DFT results

amorphous In-Ga-Zn oxide (In:Ga:Zn = 2:3:1), O atom (bonded to 2 In and 1 Ga at 1.84 to 2.20 Å), defect-free, quenched sample 4 | r2SCAN meta-GGA (remark: such values missed their lab check; a learned potential made the glass) | quadrupole coupling C_Q of ¹⁷O: 4.15 MHz | field-gradient asymmetry η: 0.44
amorphous indium gallium zinc oxide with an atomic ratio of In:Ga:Zn = 3:2:1, O atom (bonded to 1 In and 2 Ga; to 2 In and 1 Ga without the defect; 2.46 Å from the defect) at an O vacancy holding two H (charge 0; as two H on metals; the missing O was bonded to 2 In and 2 Ga; nearest metals Ga at 1.6 Å, Ga at 1.9 Å, In at 2.9 Å, In at 3.4 Å and In at 3.5 Å) | r2SCAN meta-GGA (remark: such values missed their lab check; a learned potential made the glass; includes a lasting rearrangement of the glass) | quadrupole coupling C_Q of ¹⁷O: 4.75 MHz | field-gradient asymmetry η: 0.45
amorphous indium-zinc oxide (2:1 In:Zn), O atom (bonded to 2 In and 2 Zn; 3.34 Å from the defect) at interstitial H (charge -1; as H on metal; nearest metals Zn at 1.7 Å, In at 1.9 Å, Zn at 2.8 Å, Zn at 3.0 Å and Zn at 3.4 Å) | LAK on r2SCAN geometries (remark: such values missed their lab check; a learned potential made the glass; usually not the lowest form at this charge; includes a lasting rearrangement of the glass) | quadrupole coupling C_Q of ¹⁷O: 4.42 MHz
amorphous indium-gallium oxide (1:5 In:Ga), O atom (bonded to 3 Ga; 3.45 Å from the defect) at an O vacancy holding one H (charge -1; as H on metal; the missing O was bonded to 3 Ga; nearest metals Ga at 1.7 Å, Ga at 1.8 Å, Ga at 2.2 Å, In at 3.2 Å and Ga at 3.4 Å) | r2SCAN meta-GGA (remark: such values missed their lab check; a learned potential made the glass; metals trap two of the electrons, and in HSE06 such forms are almost never as stable as charge +1) | quadrupole coupling C_Q of ¹⁷O: 5.94 MHz | field-gradient asymmetry η: 0.45
amorphous gallium-zinc oxide (2:1 Ga:Zn), O atom (bonded to 2 Ga and 1 Zn; 2.92 Å from the defect) at an O vacancy holding one H (charge +1; as H on metal; the missing O was bonded to 3 Ga; nearest metals Ga at 1.6 Å, Ga at 2.2 Å, Ga at 2.7 Å, Zn at 3.2 Å and Ga at 3.5 Å) | r2SCAN meta-GGA (remark: such values missed their lab check; a learned potential made the glass) | quadrupole coupling C_Q of ¹⁷O: 4.96 MHz | field-gradient asymmetry η: 0.74
amorphous indium gallium zinc oxide with an atomic ratio of In:Ga:Zn = 1:2:1, O atom (bonded to 1 In and 2 Ga; 3.38 Å from the defect) at an O vacancy with one H 3.3 Å away (charge -1; as H on metal; the missing O was bonded to 2 Ga and 1 Zn; the metals nearest to the vacant site are In at 1.5 Å, Ga at 1.8 Å, Zn at 2.1 Å, In at 3.2 Å and Ga at 3.3 Å) | HSE06 on r2SCAN geometries (remark: such values missed their lab check; a learned potential made the glass; metals trap two of the electrons, and in HSE06 such forms are almost never as stable as charge +1) | quadrupole coupling C_Q of ¹⁷O: 5.40 MHz
amorphous Ga2O3, O atom (bonded to 3 Ga at 1.83 to 2.03 Å), defect-free, quenched sample 5 | HSE06 on r2SCAN geometries (remark: such values missed their lab check; a learned potential made the glass) | quadrupole coupling C_Q of ¹⁷O: 4.91 MHz
amorphous indium gallium zinc oxide with an atomic ratio of In:Ga:Zn = 2:1:1, O atom (bonded to 1 In and 2 Ga; 3.46 Å from the defect) at an O vacancy with one H 2.3 Å away (charge -1; as H on metal; the missing O was bonded to 1 In, 1 Ga and 1 Zn; the metals nearest to the vacant site are Ga at 1.6 Å, In at 1.8 Å, Zn at 2.6 Å, Zn at 2.9 Å and Ga at 3.4 Å) | HSE06 on r2SCAN geometries (remark: such values missed their lab check; a learned potential made the glass; metals trap two of the electrons, and in HSE06 such forms are almost never as stable as charge +1) | quadrupole coupling C_Q of ¹⁷O: 5.34 MHz
amorphous In-Zn oxide (In:Zn = 1:5), O atom (bonded to 2 In and 2 Zn; 2.53 Å from the defect) at an O vacancy (charge +2; the missing O was bonded to 4 Zn; nearest metals Zn at 1.9 Å, Zn at 2.2 Å, Zn at 2.5 Å, Zn at 2.5 Å and Zn at 3.3 Å) | r2SCAN meta-GGA (remark: such values missed their lab check; a learned potential made the glass; the sign means little, as η is near 1) | quadrupole coupling C_Q of ¹⁷O: 1.71 MHz | field-gradient asymmetry η: 0.99
amorphous In-Ga oxide (In:Ga = 2:1), O atom (bonded to 2 In and 1 Ga; 3.29 Å from the defect) at an O vacancy holding two H (charge +2; as one H on metal and a hydroxyl; the missing O was bonded to 2 In and 1 Ga; nearest metals Ga at 1.9 Å, In at 2.2 Å, In at 2.2 Å, In at 3.4 Å and In at 3.7 Å) | r2SCAN meta-GGA (remark: such values missed their lab check; a learned potential made the glass) | quadrupole coupling C_Q of ¹⁷O: -4.73 MHz | field-gradient asymmetry η: 0.80
amorphous In-Zn oxide (In:Zn = 1:3), O atom (bonded to 2 In and 2 Zn; 3.15 Å from the defect) (the lower in coupling of 2 such) at an O vacancy holding one H (charge -1; as H on metal; the missing O was bonded to 2 In and 1 Zn; nearest metals Zn at 1.9 Å, In at 2.1 Å, In at 2.2 Å, Zn at 2.6 Å and Zn at 2.9 Å) | HSE06 on r2SCAN geometries (remark: such values missed their lab check; a learned potential made the glass; it may ionize in a larger cell; metals trap two of the electrons, and in HSE06 such forms are almost never as stable as charge +1) | quadrupole coupling C_Q of ¹⁷O: 1.98 MHz
amorphous In-Ga-Zn oxide (In:Ga:Zn = 5:1:6), O atom (bonded to 3 In at 2.11 to 2.20 Å), defect-free, quenched sample 6 | r2SCAN meta-GGA (remark: such values missed their lab check; a learned potential made the glass) | quadrupole coupling C_Q of ¹⁷O: 3.68 MHz | field-gradient asymmetry η: 0.34
amorphous indium gallium zinc oxide with an atomic ratio of In:Ga:Zn = 1:4:1, O atom (bonded to 2 Ga and 1 Zn at 1.81 to 1.94 Å) (the lower in coupling of 2 such), defect-free, quenched sample 4 | HSE06 on r2SCAN geometries (remark: such values missed their lab check; a learned potential made the glass) | quadrupole coupling C_Q of ¹⁷O: 5.07 MHz
amorphous indium-zinc oxide (1:2 In:Zn), O atom (bonded to 1 In and 3 Zn; 3.68 Å from the defect) at interstitial H (charge -1; as H on metal; nearest metals Zn at 1.7 Å, Zn at 1.7 Å, Zn at 2.6 Å, Zn at 2.7 Å and Zn at 2.9 Å) | LAK on r2SCAN geometries (remark: such values missed their lab check; a learned potential made the glass; usually not the lowest form at this charge; includes a lasting rearrangement of the glass) | quadrupole coupling C_Q of ¹⁷O: -1.01 MHz
InGaZnO₄ with an amorphous structure, O atom (bonded to 1 Ga and 3 Zn; 3.81 Å from the defect) at interstitial H (charge +1; as a hydroxyl; nearest metals In at 2.5 Å, Zn at 2.5 Å, Zn at 2.5 Å, Ga at 2.8 Å and Zn at 3.1 Å) | HSE06 on r2SCAN geometries (remark: such values missed their lab check; a learned potential made the glass) | quadrupole coupling C_Q of ¹⁷O: -1.41 MHz
amorphous In-Zn oxide (In:Zn = 1:1), O atom (bonded to 3 In and 2 Zn; 3.33 Å from the defect) at an O vacancy holding two H (charge 0; as two H on metals; the missing O was bonded to 3 In; nearest metals In at 1.9 Å, In at 2.3 Å, In at 2.4 Å, Zn at 3.2 Å and Zn at 3.3 Å) | LAK on r2SCAN geometries (remark: such values missed their lab check; a learned potential made the glass; includes a lasting rearrangement of the glass; the sign means little, as η is near 1) | quadrupole coupling C_Q of ¹⁷O: -0.65 MHz